DFT results

| Compound | Symmetry | Case | Method | Remark | Result |
|---|---|---|---|---|---|
| YCoH6 | R-3m | - | HSE06 | - | calculated band gap E_g 2.43 eV |
| CHf2N | P4/nmm, No. 129 | - | r²SCAN | - | calculated band gap E_g 0.00 eV |
| LaNi2ScSn2 | P-3m1, No. 164 | - | WC | - | mean atomic volume 20.3 Å³/atom |
| CGaNW | P3m1, No. 156 | - | LDA | - | calculated band gap E_g 0.00 eV |
| Cs2SrCdCl6 | Fm-3m | - | GGA-PBEsol | - | formation energy per atom -1.93 eV atom⁻¹ |
| F6NiZr | Fm-3m, No. 225 | (001) in-plane biaxial strain of +0.75% | PBE0-1/3 | - | magnetic moment per atom 0.25 μ_B/atom |
| Pt2NiSi6 | P-3m1 | - | LDA | - | formation energy per atom -0.46 eV atom⁻¹ |
| CrPt4Pd | Pmmm | - | r²SCAN | - | magnetic moment per atom 0.35 μ_B/atom |
| B3 BeTe | - | ε_[001] = +1%, uniaxial | PET-MAD-S 1.6 (machine-learned potential) | - | E(ε) − E(0) 0.704 meV/atom; σ (uniaxial, tension positive) 0.849 GPa |
| BaB2PbO6 | R-3 | +1% biaxial strain in the (10-10) plane | MACE-MPA-0 (machine-learned potential) | - | mean atomic volume 14.4 Å³/atom |
| GaInSe6Zn3 | R3m, No. 160 | - | LDA | - | mean atomic volume 23.0 Å³/atom |
| AgBr3Na2 | Immm, No. 71 | - | r2SCAN+D4 | doubtful: it includes the strain energy of another functional's geometry | formation energy per atom -1.48 eV atom⁻¹ |
| Li2Be2PSb | P4mm | on the lattice of Li2Be2PAs | HSE06 | - | calculated band gap E_g 1.01 eV |
| Al2AuLaZn | I-4m2, No. 119 | - | r²SCAN | - | ρ(300 K) 17.1 μΩ·cm |
| Al3Sc2 | P4/m, No. 83 | - | HSE06 | - | incompressibility 82 GPa |
| CdNbNi6 | P4/mmm, No. 123 | - | GGA-PBEsol | - | lowest optical-branch frequency at the BZ center (negative for an imaginary mode) 117.6 cm^-1 |
| Al2NbRh | P4/mmm, No. 123 | - | LDA | - | electronic DOS in a window of about ±0.2 eV centered on the Fermi energy 0.381 states/eV per atom |
| AlZnZr2 | P4/mmm, No. 123 | - | GGA-PBEsol | - | mean atomic volume 18.2 Å³/atom |
| Cl6FrKTi | F-43m, No. 216 | - | HSE06 | - | incompressibility 10 GPa |
| ordered ZnSi0.5Ge0.5Se3 | R3, No. 146 | ε_[0001] = +1.5%, uniaxial | r2SCAN+D3(BJ) | - | E(ε) − E(0) 0.526 meV/atom; σ (uniaxial, tension positive) 0.498 GPa |
| Ta3Pd2 | I4/mmm | +1% biaxial strain in the (001) plane | GGA-PBEsol | without LO-TO splitting | top zone-centre optical mode 186 cm^-1 |
| Br4Cl2HfIn2 | C2/m, No. 12 | - | LDA | - | mean atomic volume 27.2 Å³/atom |
| In2Ir | P4/mmm, No. 123 | - | GGA-PBEsol | - | elastic stiffness constant C13 84.97 GPa; elastic stiffness constant C33 223.7 GPa; elastic stiffness constant C44 34.86 GPa; ħω_p (directional average) 5.152 eV; ab-plane unscreened plasma frequency 4.904 eV; c-axis unscreened plasma energy 5.616 eV |
| L12-ordered Au3Cu | - | ε_[111] = -4.5%, uniaxial | HSE06 | doubtful | electronic DOS in a window of about ±0.2 eV centered on the Fermi energy 0.238 states/eV per atom; ⟨v_F⟩ 11.03 10⁵ m/s; E(ε) − E(0) 11.02 meV/atom |